Simulation summary

Q: What does transition-state theory on r2SCAN+rVV10 give for the reaction O-SiH(NMe2)2* → O-SiH2(NMe2)* + MeN=CH2 (β-hydride elimination; following O-H* + SiH(NMe2)3 → O-SiH(NMe2)2* + HNMe2; the grafted Si is bonded to one O of the surface) on a-SiO₂ with 4.1 OH/nm² (in-plane supercell area 1.45 nm²) (remark: not checked against measurements; one patch of a glass that a learned potential made)?
A: The log10 of the rate constant in s⁻¹ at 100 °C is -28.4, the log10 of the rate constant in s⁻¹ at 200 °C is -19.9, the log10 of the rate constant in s⁻¹ at 300 °C is -14.3 and the log10 of the rate constant in s⁻¹ at 400 °C is -10.4.